Calculated properties

| crystal | case | theory | distance from C to its nearest bonded H neighbour [Å] | max. C-H bond distance [Å] | d(C–N) [Å] | vertical offset Δz from the highest non-H atom of the pre-adsorption surface [Å] |
|---|---|---|---|---|---|---|
| α-cristobalite SiO2(101) slab with single (Q3) silanols at a coverage of 4.9 nm⁻² | C atom (in a molecule with no bond to the surface; bonded to 3 H and N; one of 4 alike) of intact adsorbed SiMe2(NMe2)2, coverage = 0.61/nm2 | r²SCAN+rVV10 | 1.09 | 1.10 | 1.45 | 2.1 |